formula & case & theory & remark & result \\
\hline
substitutional nitrogen at the O site in the 180° polarization domain wall lying on (100) in Pca2_1 Hf$_{0.5}$Zr$_{0.5}$O$_2$ & with the tetragonal pattern reversed and the polar layers in register, cations ordered in planes that alternate along c, charge -1, defect at (0.25, 0.25, 0.25) of the non-polar parent's cell, 4-fold O site, one defect per 51 Å² of wall & r2SCAN on r2SCAN+rVV10 geometries & not checked against measurements; a lower state, in which the wall leaves or distant rows reverse, isn't counted; uncorrected for its images' field, which can attract the wall & defect–wall interaction energy, with attraction counted as positive -0.023 eV \\
Y in place of Hf paired with a vacancy of O at the 180° domain wall on (100) in polar orthorhombic (Pca21) Hf0.5Zr0.5O2 & with the tetragonal pattern reversed and the polar layers in register, cations ordered in planes that alternate along c, charge +1, defect at (0, 0, 0) and (0.25, -0.25, 0.25) of the non-polar parent's cell, 3-fold O site, one defect per 51 Å² of wall & PBEsol on r2SCAN+rVV10 geometries & not checked against measurements; the wall slides freely from some places; uncorrected for its images' field, which can attract the wall & defect–wall interaction energy, with attraction counted as positive 1.190 eV \\
substitutional Y on the Zr site with a paired O vacancy at the 180° domain boundary on the (100) plane in polar Pca2₁ ZrO$_2$ & with the tetragonal pattern reversed and the polar layers in register, charge +1, defect at (0, 0, 0) and (-0.25, -0.25, 0.25) of the non-polar parent's cell, 3-fold O site, one defect per 51 Å² of wall & HSE06 on r2SCAN+rVV10 geometries & not checked against measurements; the wall slides freely from some places; the wall is held partway through a step, so it depends on the defects' spacing; uncorrected for its images' field, which can attract the wall & defect–wall interaction energy, with attraction counted as positive 1.151 eV \\
Hf in place of Ga at the 180° domain wall on (10-10) in wurtzite GaN & the zigzag inversion boundary IDB*, charge +1, one defect per 99 Å² of wall & LDA on r2SCAN+rVV10 geometries & not checked against measurements; uncorrected for its images' field, which can attract the wall & defect–wall interaction energy, with attraction counted as positive 0.082 eV; abs(E$_{domain}$ 1 − E$_{domain}$ 2) of the defect 0.000 eV \\